Crystal, Case, Theory, Remark, Zinc-67 isotropic hyperfine constant [MHz], Principal ⁶⁷Zn hyperfine coupling constant of smallest magnitude [MHz], Intermediate-magnitude principal value of the ⁶⁷Zn hyperfine tensor [MHz], ⁶⁷Zn hyperfine principal value (largest in magnitude) [MHz]
amorphous InGaZnO4 of low density (4.75 g/cm³), "Zn atom (neighbours O at 1.92, 1.97, 2.00 and 2.00 Å; nearest metal Zn at 3.17 Å; 3.14 Å from the defect) at an O vacancy holding one H (charge 0; as H on metal; the missing O was bonded to 2 In and 1 Ga; nearest metals Ga at 1.8 Å, In at 2.0 Å, In at 3.0 Å, Zn at 3.1 Å and In at 3.8 Å)", HSE06 on r²SCAN geometries, not checked against measurements; a learned potential made the glass; the isotropic part lacks core polarization; this form is never the stable one in HSE06, 6.7, 5.7, 6.4, 8.1